DFT results

| Formula | Space group | Case | Method | Result |
|---|---|---|---|---|
| zinc-blende AlAs | F-43m | H on As's site, charge +2, H relaxed off the site | r²SCAN | length of each of the 2 shortest H–Al contacts, counting neighbors of H and of its unrelaxed position 1.92 angstrom; H–Al stretching force constant for the 2 nearest Al atoms among the neighbors of H and of its initial site 0.2 eV/Å²; H–Al distance (3rd to 4th nearest Al among the neighbors of H and of its initial site) 3.67 angstrom; longitudinal spring constant between hydrogen and its 3rd through 4th nearest aluminum atoms among the neighbors of its relaxed and initial positions -0.2 eV/Å² |
| aluminum nitride | - | substitutional H on the N site, neutral, H relaxed off-center, resembling a vacancy-interstitial pair | HSE06 | length of each of the 2 shortest H–Al contacts, counting neighbors of H and of its unrelaxed position 1.64 angstrom; H–Al stretching force constant for the 2 nearest Al atoms among the neighbors of H and of its initial site 6.5 eV/Å²; H–Al distance for the 3rd nearest Al atom among the neighbors of H and of its initial site 2.12 angstrom; H–Al bond-stretching force constant (3rd closest Al atom among the neighbours of H and of its original site) -1.2 eV/Å²; length of each of the 2 shortest H–N contacts, counting neighbors of H and of its unrelaxed position 2.30 angstrom; H–N stretching force constant for the 2 nearest N atoms among the neighbors of H and of its initial site 3.4 eV/Å² |